compound & symmetry & method & g(E_F) [per eV per atom] \\
\hline
tetragonal Au₂Cu₂Ti₃ & I4/mmm, No. 139 & r2SCAN meta-GGA & 0.36 \\
orthorhombic LaLiGe₂ & Pnma, No. 62 & r2SCAN meta-GGA & 0.24 \\
tetragonal Pd₃IrSr₂Sb₄ & P-4m2, No. 115 & r2SCAN meta-GGA & 0.53 \\
monoclinic Au₇Ag₅ & C2/m, No. 12 & r2SCAN meta-GGA & 0.26 \\
monoclinic Be₃Mo₂B₂ & C2/m, No. 12 & r2SCAN meta-GGA & 0.25 \\
rhombohedral Au₄IrRh₃La₈ & R-3m, No. 166 & r2SCAN meta-GGA & 0.47 \\
Pd4SnSi & Pnma & r2SCAN meta-GGA & 0.20 \\
VMn6Al5 & Immm & r2SCAN meta-GGA & 0.55 \\
tetragonal Mn₅P₄ & I4/m, No. 87 & r2SCAN meta-GGA & 0.57 \\
tetragonal ZnFeHf₂ & P4/mmm, No. 123 & r2SCAN meta-GGA & 0.57 \\
monoclinic Sn₃Pt₂Sr₂ & C2/m, No. 12 & r2SCAN meta-GGA & 0.46 \\
monoclinic Ir₅RuNb₆ & C2/m, No. 12 & r2SCAN meta-GGA & 0.82 \\
LiNdSn & P63mc & r2SCAN meta-GGA & 0.17 \\
monoclinic Ir₃Ni₇ & C2/m, No. 12 & r2SCAN meta-GGA & 1.22 \\
monoclinic Ta₄RuCo₂Se₁₂ & C2/m, No. 12 & r2SCAN+rVV10 & 0.22 \\
Ni2IrSi & P4/mmm & r2SCAN meta-GGA & 0.42 \\